Within Stillinger-Weber (force field), CdZn5S3Se3 (Cm) (-1% biaxial strain in the (001) plane) is found to have an E(ε) − E(0) of 1.686 meV per atom and a half-trace of the in-plane stress tensor (compression negative) of -1.235 GPa.
Cu2ZnSnO4 (copper zinc tin oxide) (P-3m1) (+0.75% biaxial strain in the (0001) plane) was studied in rigid-ion Morse (force field), where its E(ε) − E(0) equals 1.027 meV per atom and its half-trace of the in-plane stress tensor (compression negative) equals 1.635 GPa.
Ge9Si (I-4m2) (+2.25% shear strain between [001] and [110]) was studied in LDA, where its E(ε) − E(0) equals 2.271 meV per atom and its shear component of the stress tensor equals 1.464 GPa.
Ca3Ag3PAs2 (P-6) (-1.2% biaxial strain in the (0001) plane) was studied in MACE-MPA-0 (machine-learned potential), where its E(ε) − E(0) equals 2.320 meV per atom and its half-trace of the in-plane stress tensor (compression negative) equals -1.460 GPa.